| compound | method | remark | result |
|---|---|---|---|
| Hf/Ti(0001) (single adatom, B step, triangular microfacet) | transition-state theory on RPBE with PBEsol's prefactor | the same calculation in r2SCAN+rVV10 missed its lab check on barriers; the adatom is metastable, as it's lower once it enters or rearranges the surface | per-path rate constant for interlayer hopping down the step at 25 °C 1.5e-15 s⁻¹; per-path rate constant for interlayer hopping down the step at 100 °C 3.9e-10 s⁻¹; per-path rate constant for interlayer hopping down the step at 250 °C 0.00055 s⁻¹; per-path rate constant for interlayer hopping down the step at 400 °C 1.4 s⁻¹ |
| lone Ta adatom at a square-microfaceted A step on Pt(111) | transition-state theory on RPBE with PBEsol's prefactor | the same calculation in r2SCAN+rVV10 missed its lab check on barriers; the adatom is metastable, as it's lower once it enters or rearranges the surface | per-path rate constant for interlayer hopping down the step at 25 °C 1.2e-10 s⁻¹; per-path rate constant for interlayer hopping down the step at 100 °C 3.7e-06 s⁻¹; per-path rate constant for interlayer hopping down the step at 250 °C 0.50 s⁻¹; per-path rate constant for interlayer hopping down the step at 400 °C 350 s⁻¹ |
| one adsorbed Mg atom at an A-type step (square, {100}-like step face) on Mg(0001) | transition-state theory on r2SCAN+rVV10 | this method missed its lab check on barriers; only a scale, as the barrier is under 3 kT | per-path rate constant for interlayer hopping down the step at 400 °C 2.6e+11 s⁻¹ |
| lone Zr adatom at a square-microfaceted A step on Rh(111) | transition-state theory on PBEsol | the same calculation in r2SCAN+rVV10 missed its lab check on barriers | per-path rate constant for interlayer hopping down the step at 25 °C 0.0046 s⁻¹; per-path rate constant for interlayer hopping down the step at 100 °C 4.0 s⁻¹; per-path rate constant for interlayer hopping down the step at 250 °C 8900 s⁻¹; per-path rate constant for interlayer hopping down the step at 400 °C 640000 s⁻¹ |
| a single Sn adatom at a B step (with a triangular microfacet) of Pd(111) | transition-state theory on PBEsol | the same calculation in r2SCAN+rVV10 missed its lab check on barriers; the program warned about an electronic state | per-path rate constant for interlayer hopping down the step at 25 °C 5.9 s⁻¹; per-path rate constant for interlayer hopping down the step at 100 °C 1200 s⁻¹; per-path rate constant for interlayer hopping down the step at 250 °C 500000 s⁻¹; per-path rate constant for interlayer hopping down the step at 400 °C 1.4e+07 s⁻¹ |
| stepped Nb(110) surface with a single Ag adatom at a close-packed step | transition-state theory on r2SCAN+rVV10 with PBEsol's prefactor | this method missed its lab check on barriers; the program warned about an electronic state; the slab's magnetism may be an artefact | per-path rate constant for interlayer hopping down the step at 25 °C 1100 s⁻¹; per-path rate constant for interlayer hopping down the step at 100 °C 72000 s⁻¹; per-path rate constant for interlayer hopping down the step at 250 °C 8.4e+06 s⁻¹; per-path rate constant for interlayer hopping down the step at 400 °C 1.2e+08 s⁻¹ |
| lone Mg adatom at a square-microfaceted A step on Au(111) | transition-state theory on PBEsol with r2SCAN+rVV10's prefactor | the same calculation in r2SCAN+rVV10 missed its lab check on barriers; the adatom is metastable, as it's lower once it enters or rearranges the surface | per-path rate constant for interlayer hopping down the step at 25 °C 8.3e+06 s⁻¹; per-path rate constant for interlayer hopping down the step at 100 °C 1.1e+08 s⁻¹; per-path rate constant for interlayer hopping down the step at 250 °C 2.2e+09 s⁻¹; per-path rate constant for interlayer hopping down the step at 400 °C 1.1e+10 s⁻¹ |
| lone Fe adatom at a square-microfaceted A step on Hf(0001) | transition-state theory on RPBE with PBEsol's prefactor | the same calculation in r2SCAN+rVV10 missed its lab check on barriers; the program warned about an electronic state; functionals disagree on its spin; the slab's magnetism may be an artefact; the prefactor is assumed, and may be tenfold off | per-path rate constant for interlayer hopping down the step at 25 °C 210000 s⁻¹; per-path rate constant for interlayer hopping down the step at 100 °C 6.9e+06 s⁻¹; per-path rate constant for interlayer hopping down the step at 250 °C 3.7e+08 s⁻¹; per-path rate constant for interlayer hopping down the step at 400 °C 3.4e+09 s⁻¹ |
| stepped W(110) surface with a single Fe adatom at a close-packed step | transition-state theory on RPBE with r2SCAN+rVV10's prefactor | the same calculation in r2SCAN+rVV10 missed its lab check on barriers | per-path rate constant for interlayer hopping down the step at 25 °C 0.00035 s⁻¹; per-path rate constant for interlayer hopping down the step at 100 °C 0.57 s⁻¹; per-path rate constant for interlayer hopping down the step at 250 °C 2600 s⁻¹; per-path rate constant for interlayer hopping down the step at 400 °C 270000 s⁻¹ |
| stepped Al(100) surface with a single Cr adatom at a close-packed step | transition-state theory on r2SCAN+rVV10 | this method missed its lab check on barriers | per-path rate constant for interlayer hopping down the step at 25 °C 0.00087 s⁻¹; per-path rate constant for interlayer hopping down the step at 100 °C 1.3 s⁻¹; per-path rate constant for interlayer hopping down the step at 250 °C 5300 s⁻¹; per-path rate constant for interlayer hopping down the step at 400 °C 540000 s⁻¹ |
| a single Zn adatom at a B step (with a triangular microfacet) of Cu(111) | transition-state theory on PBEsol with r2SCAN+rVV10's prefactor | the same calculation in r2SCAN+rVV10 missed its lab check on barriers | per-path rate constant for interlayer hopping down the step at 25 °C 4.2e+07 s⁻¹; per-path rate constant for interlayer hopping down the step at 100 °C 3.7e+08 s⁻¹; per-path rate constant for interlayer hopping down the step at 250 °C 4.4e+09 s⁻¹; per-path rate constant for interlayer hopping down the step at 400 °C 1.7e+10 s⁻¹ |
| a single Bi adatom at a B step (with a triangular microfacet) of Ag(111) | transition-state theory on PBEsol with r2SCAN+rVV10's prefactor | the same calculation in r2SCAN+rVV10 missed its lab check on barriers | per-path rate constant for interlayer hopping down the step at 25 °C 2.9 s⁻¹; per-path rate constant for interlayer hopping down the step at 100 °C 610 s⁻¹; per-path rate constant for interlayer hopping down the step at 250 °C 270000 s⁻¹; per-path rate constant for interlayer hopping down the step at 400 °C 8e+06 s⁻¹ |